According to r2SCAN, V2Ga5 on Si(111) has an interfacial energy of 1.21 J/m^2. At the r2SCAN level, Ni3Si on top of Si(110), with segregated Se shows an interfacial energy of 0.59 J/m^2. According to r2SCAN, Mg2La on AlGaN2(0001) has an interfacial energy of 0.16 J/m^2. At the r2SCAN level, Zr3In on c-BN(110) shows an interfacial energy of 2.02 J/m^2. According to r2SCAN, VPt on top of SiGe(110) has an interfacial energy of 0.45 J/m^2. According to r2SCAN, Zr3Si2 on top of Si(100), with segregated W has an interfacial energy of 0.75 J/m^2. According to r2SCAN, HfRh on top of GaAs(100) has an interfacial energy of 0.59 J/m^2. According to r2SCAN, Ti3Pt on top of ZnTe(001) has an interfacial energy of 0.45 J/m^2. According to r2SCAN, LaSi on top of SiGe(100) has an interfacial energy of 0.52 J/m^2. At the r2SCAN level, NiSb on top of c-BN(110) shows an interfacial energy of 3.61 J/m^2. According to r2SCAN, Hf5Sn3 on AlN(000-1) has an interfacial energy of 1.86 J/m^2. According to r2SCAN, PdCu3 on top of CdSe(10-10) has an interfacial energy of 1.00 J/m^2. At the r2SCAN level, V3Si on top of c-BN(110) shows an interfacial energy of 3.35 J/m^2. At the r2SCAN level, LaSn3 on ZnO(000-1) shows an interfacial energy of -1.82 J/m^2. At the r2SCAN level, Hf2Si on top of 3C-SiC(110) shows an interfacial energy of 2.20 J/m^2. At the r2SCAN level, PtSi on top of Si(111), with segregated Zn shows an interfacial energy of 0.72 J/m^2. At the r2SCAN level, Na on top of CdZnTe2(110) shows an interfacial energy of -2.91 J/m^2. At the r2SCAN level, RuSb on β-Ga2O3(001) shows an interfacial energy of 1.64 J/m^2. At the r2SCAN level, IrSi on ZnO(000-1) shows an interfacial energy of -0.83 J/m^2. According to r2SCAN, Hf2Au on top of InP(100) has an interfacial energy of -0.31 J/m^2. According to r2SCAN, TaIr on top of Si(100) has an interfacial energy of 0.53 J/m^2. At the r2SCAN level, OsO2 on top of 3C-SiC(100) shows an interfacial energy of -2.69 J/m^2. According to r2SCAN, HfSi2 on top of α-Ga2O3(0001) has an interfacial energy of -3.04 J/m^2. At the r2SCAN level, Hf3Rh5 on top of CdS(10-10) shows an interfacial energy of 0.59 J/m^2.